Computed values

transition-state theory on rev-vdW-DF2//r2SCAN+rVV10 gives the reaction O-[C3H9Si]* + HfCp(OMe)3 → O-Hf(C5H5)(OMe)2* + [C3H9Si]OMe (HfCp(OMe)3 = (cyclopentadienyl)trimethoxohafnium) at a full inhibitor layer of (dimethylamino)trimethylsilane (bound by SiMe3(NMe2) + H* → SiC3H9* + C2H7N; 2.5 per nm²) on a-HfO₂ (6.7 OH/nm²) (10 Pa gas pressure, 1.19 nm² cell) (remark: not checked against measurements; from a constrained structure, not a true saddle; one patch of a glass that a learned potential made; the separated products may be too high; with estimated vibrations) a log10 of the net rate per site in s⁻¹, ignoring competing reactions (150 °C) of -15.2, a log10 of the net rate per site in s⁻¹, ignoring competing reactions (250 °C) of -13.7 and a log10 of the net rate per site in s⁻¹, ignoring competing reactions (350 °C) of -12.7.
transition-state theory on r2SCAN+rVV10 predicts that the reaction Ru(tmm)(CO)3 → C7H5O3Ru* + H* (by C-H scission; Ru(tmm)(CO)3 = tricarbonyl(trimethylenemethane)ruthenium) at a full inhibitor layer of aniline (bound by aniline → C6H6N* + ½ H2; 2.7 per nm²), less one molecule per cell, on bare (110) face of tungsten (10 Pa gas pressure, 1.48 nm² cell) (remark: not checked against measurements; assumes that the H is carried off; with estimated vibrations) has a log10 of the net rate per site in s⁻¹, ignoring competing reactions (150 °C) of 4.2, a log10 of the net rate per site in s⁻¹, ignoring competing reactions (250 °C) of 4.2 and a log10 of the net rate per site in s⁻¹, ignoring competing reactions (350 °C) of 4.1.
transition-state theory on optB88-vdW//r2SCAN+rVV10 predicts that the reaction MoCl5 → MoCl4* + Cl* at a full inhibitor layer of FC6H4NH2 (bound by FC6H4NH2 + OH* → C6H5NF* + H2O; 3.6 per nm²), less one molecule per cell, on amorphous Al2O3 with 7.2 OH per nm² (1.11 nm² cell, gas at 10 Pa) (remark: not checked against measurements; an unconfirmed saddle; in the adsorbed product the ligand only bridges to the surface; one patch of a glass that a learned potential made; the product can fall back, so it assumes a further step that takes 1 s; the slab has a lower form; with estimated vibrations) has a log10 of the net rate per site in s⁻¹, ignoring competing reactions (250 °C) of -2.0, a log10 of the net rate per site in s⁻¹, ignoring competing reactions (400 °C) of -4.7 and a log10 of the net rate per site in s⁻¹, ignoring competing reactions (550 °C) of -6.3.
transition-state theory on ωB97M-V//r2SCAN+rVV10 predicts that the reaction C8H18O3P* + H2 → OctPO3H2 + H* at a full inhibitor layer of octylphosphonic acid (bound by OctPO3H2 + OH* → PC8H18O3* + H2O; 4.1 per nm²) on amorphous SiO2 with 4.1 OH per nm² (1.45 nm² cell, gas at 10 Pa) (remark: r2SCAN+rVV10 missed its lab check on layers' densities and losses; one patch of a glass that a learned potential made; the loss may only thin the layer; the reference surface relaxed to a lower form; the slab has a lower form) has a log10 of the net rate per site in s⁻¹, ignoring competing reactions (150 °C) of -18.6, a log10 of the net rate per site in s⁻¹, ignoring competing reactions (250 °C) of -14.4, a log10 of the net rate per site in s⁻¹, ignoring competing reactions (350 °C) of -11.6 and a log10 of the net rate per site in s⁻¹, ignoring competing reactions (450 °C) of -9.6.
transition-state theory on HSE06-D3(BJ)//r2SCAN+rVV10 predicts that the reaction Ru(C5H5)(CO)2* + H2 → RuH(CO)2* + CpH on β-Si3N4(0001) with 6.0 OH and 6.0 NH per nm², carrying the product of O-H* + RuCpEt(CO)2 → O-Ru(C5H5)(CO)2* + C2H6 (10 Pa gas pressure, 1.50 nm² cell) (remark: not checked against measurements; a lower path may exist; the slab has a lower form; with estimated vibrations) has a log10 of the net rate per site in s⁻¹, ignoring competing reactions (150 °C) of -19.1, a log10 of the net rate per site in s⁻¹, ignoring competing reactions (250 °C) of -14.8, a log10 of the net rate per site in s⁻¹, ignoring competing reactions (350 °C) of -11.8 and a log10 of the net rate per site in s⁻¹, ignoring competing reactions (450 °C) of -9.7.
transition-state theory on rev-vdW-DF2//r2SCAN+rVV10 gives the reaction CCTBA → C12H9Co2O6* + H* (by C-H scission; CCTBA = dicobalt hexacarbonyl tert-butylacetylene) on bare (0001) face of cobalt (10 Pa gas pressure, 1.47 nm² cell) (remark: this method missed its lab check on sticking probabilities; with estimated vibrations) a log10 of the net rate per site in s⁻¹, ignoring competing reactions (150 °C) of 4.1, a log10 of the net rate per site in s⁻¹, ignoring competing reactions (250 °C) of 4.1, a log10 of the net rate per site in s⁻¹, ignoring competing reactions (350 °C) of 4.0 and a log10 of the net rate per site in s⁻¹, ignoring competing reactions (450 °C) of 4.0.
transition-state theory on r2SCAN+rVV10 predicts that the reaction MoO2Cl2 → MoO2Cl* + Cl* at a full inhibitor layer of aniline (bound by aniline → C6H6N* + ½ H2; 4.0 per nm²) on (2×2)-O/Ru(0001) with 1/4 ML of O at hcp sites (10 Pa gas pressure, 1.76 nm² cell) (remark: not checked against measurements; from a constrained structure, not a true saddle; the inhibitors move aside, over an unknown barrier; the product can fall back, so it assumes a further step that takes 1 s; the top may be a constrained point on the way into the layer; with estimated vibrations) has a log10 of the net rate per site in s⁻¹, ignoring competing reactions (250 °C) of -14.6, a log10 of the net rate per site in s⁻¹, ignoring competing reactions (400 °C) of -14.3 and a log10 of the net rate per site in s⁻¹, ignoring competing reactions (550 °C) of -14.1.
transition-state theory on rev-vdW-DF2//r2SCAN+rVV10 predicts that the reaction Mo(PhEt)2 → Mo(PhEt)* + PhEt (Mo(PhEt)2 = bis(ethylbenzene)molybdenum) on 4H-SiC(0001) with 1 ML of OH (one atop each surface Si) (10 Pa gas pressure, 0.98 nm² cell) (remark: this method missed its lab check on sticking probabilities; a lower path may exist; an electron probably moves on adsorption; crowded by its periodic images; on the hexagonally stacked one of this polytype's two terraces; the path was followed in a higher electronic state; the saddle covers only part of the step; the saddle may be that of another motion) has a log10 of the net rate per site in s⁻¹, ignoring competing reactions (150 °C) of -20.6, a log10 of the net rate per site in s⁻¹, ignoring competing reactions (250 °C) of -16.9, a log10 of the net rate per site in s⁻¹, ignoring competing reactions (350 °C) of -14.3 and a log10 of the net rate per site in s⁻¹, ignoring competing reactions (450 °C) of -12.4.
transition-state theory on r2SCAN+rVV10 gives the reaction Mo(CO)6 → Mo(CO)5* + CO* at a full inhibitor layer of pivalic acid (bound by tBuCOOH → C5H9O2* + ½ H2; 3.9 per nm²) on clean (100)-oriented TiN surface (10 Pa gas pressure, 1.78 nm² cell) (remark: not checked against measurements; from a constrained structure, not a true saddle; its electronic state is in doubt; the final products' energy is unknown; the reference layer relaxed to a lower form; with estimated vibrations) a log10 of the net rate per site in s⁻¹, ignoring competing reactions (150 °C) of -66.5, a log10 of the net rate per site in s⁻¹, ignoring competing reactions (250 °C) of -54.2 and a log10 of the net rate per site in s⁻¹, ignoring competing reactions (350 °C) of -45.8.
transition-state theory on r2SCAN+rVV10 predicts that the reaction Ta(NtBu)(NMe2)3 → Ta(NtBu)(NMe2)2* + NMe2* (Ta(NtBu)(NMe2)3 = (tert-butylimido)tris(dimethylamido)tantalum) at a full inhibitor layer of aniline (bound by aniline → C6H6N* + ½ H2; 5.4 per nm²), less one molecule per cell, on bare Cu(111) (1.48 nm² cell, gas at 10 Pa) (remark: not checked against measurements; a surface atom is drawn up, over an unknown barrier; from a constrained structure, not a true saddle; the final products' energy is unknown; the inhibitors move aside, over an unknown barrier; with estimated vibrations) has a log10 of the net rate per site in s⁻¹, ignoring competing reactions (150 °C) of -35.3, a log10 of the net rate per site in s⁻¹, ignoring competing reactions (250 °C) of -29.6 and a log10 of the net rate per site in s⁻¹, ignoring competing reactions (350 °C) of -25.7.
transition-state theory on r2SCAN+rVV10 gives the reaction MoO2Cl2 → MoO2Cl* + Cl* at a full inhibitor layer of aniline (bound by aniline → C6H6N* + ½ H2; 3.9 per nm²), less one molecule per cell, on (2×1)-O/Mo(110) with 1/2 ML of O at 3-fold sites (10 Pa gas pressure, 1.82 nm² cell) (remark: not checked against measurements; a higher saddle may lie on the way; the inhibitors move aside, over an unknown barrier; the product can fall back, so it assumes a further step that takes 1 s; with estimated vibrations) a log10 of the net rate per site in s⁻¹, ignoring competing reactions (250 °C) of -6.1, a log10 of the net rate per site in s⁻¹, ignoring competing reactions (400 °C) of -4.9 and a log10 of the net rate per site in s⁻¹, ignoring competing reactions (550 °C) of -5.3.
transition-state theory on rev-vdW-DF2//r2SCAN+rVV10 gives the reaction Ru(tmm)(CO)3 → Ru(tmm)(CO)2* + CO* (Ru(tmm)(CO)3 = tricarbonyl(trimethylenemethane)ruthenium) at a full inhibitor layer of aniline (bound by aniline → C6H6N* + H*; 3.6 per nm²) on bare CoSi2(111), ending in a Si-Co-Si trilayer (1.10 nm² cell, gas at 10 Pa) (remark: not checked against measurements; a structure isn't fully relaxed; an upper limit; from a constrained structure, not a true saddle; the final products' energy is unknown; the true top may be higher; with estimated vibrations) a log10 of the net rate per site in s⁻¹, ignoring competing reactions (150 °C) of -24.6, a log10 of the net rate per site in s⁻¹, ignoring competing reactions (250 °C) of -20.5 and a log10 of the net rate per site in s⁻¹, ignoring competing reactions (350 °C) of -17.7.